CuBe in Pm-3m, under [110] uniaxial tensile stress by r2SCAN => interatomic distance of the most elongated Cu-Be neighbor pair at 0% strain in tension 2.314 Å, interatomic distance of the most elongated Cu-Be neighbor pair at 1% strain in tension 2.324 Å, interatomic distance of the most elongated Cu-Be neighbor pair at 2.5% strain in tension 2.339 Å, interatomic distance of the most elongated Cu-Be neighbor pair at 5% strain in tension 2.368 Å